Within rev-vdW-DF2, the (010) surface of In₂La₂Pd [C2/m, no. 12] (film 6.0 angstroms in thickness) is found to have a D(E) averaged from about 0.2 eV below to about 0.2 eV above EF of 0.896 states/eV per atom.
The (010) surface of Cd2ZnTe3 [Cc] (20.2 Å film) was studied in r²SCAN, where its surface energy equals 0.28 J/m².
Br_Se (next to 2 Hf and 1 Te) in a sheet of HfSe₄Te (1/24 substitution) was studied in r²SCAN+rVV10 (remark: doubtful), where its work function Φ equals 4.51 eV.
Mo₂TaTi [P4mm, no. 99] was studied in PET-OMat-S (machine-learned potential) (remark: without LO-TO splitting), where its ω_max(Γ) equals 263 1/cm.